Calculated properties

## TaV3Pt4 [Fmm2]
SevenNet-0 (machine-learned potential) results
atomic volume: 15.1 Å^3/atom

## Co2 Pt1 Ti1 [P4_2/mmc]
DFT (PBEsol) results
lattice constant a: 3.666 Å
c lattice constant: 7.385 Å

## Ga1 I4 K2 Na1 [P2/m]
hybrid DFT (HSE06) results
computed largest eigenvalue gap in the neighborhood of the Fermi level: 3.849 eV
computed electronic gap between occupied and empty levels: 3.849 eV

## Bi1 La1 Y1 [P4/nmm], (100) slab, 11.5 Å film
DFT (r2SCAN) results
average nearest-neighbor distance: 3.313 Å
slab thickness d between the centres of the outermost atoms: 9.624 Å
min. internuclear distance: 3.233 Å

## Cs3IrF6 [C2/m]
SevenNet-l3i5 (machine-learned potential) results
remark: without LO-TO splitting
highest optical phonon frequency at Γ: 507 1/cm

## Al2 Nb2 Ti3 [R-3m], Al(Ti)⁰ (next to 4 Al, 6 Nb and 4 Ti), 28-atom cell, from the pure elements
hybrid DFT (HSE06) results
remark: doubtful: it includes the strain energy of another functional's geometry
formation energy E_f: -0.53 eV

## Sc3Ir2NiSn3 [P-62m]
hybrid DFT (HSE06) results
remark: doubtful
electronic DOS in a window of about ±0.4 eV centered on the Fermi energy: 0.175 states/eV per atom

## NiZnAs [P4/nmm], (001) surface, 11.0 Å film
DFT (LDA) results
WF: 4.74 eV

## Ba1 Ca1 Mg1 Zn1 [F-43m], V(Zn)⁰, 32-atom cell
r2SCAN+SOC results
electronic DOS in a window of about ±0.4 eV centered on the Fermi energy: 0.827 states/eV per atom

## Sc2 Se1 [P6_3/mmc]
HSE12s results
electronic DOS in a window of about ±0.4 eV centered on the Fermi energy: 1.096 states/eV per atom

## Ru3Te8 [R-3], neutral Ru interstitial, 33-atom cell
hybrid DFT (HSE06) results
computed electronic gap between occupied and empty levels: 0.000 eV

## Al1 As2 Ga6 P5 [Cm], V(As)⁰ (site 2 of 2), 42-atom cell, from the pure elements
hybrid DFT (HSE06) results
formation energy E_f: 3.83 eV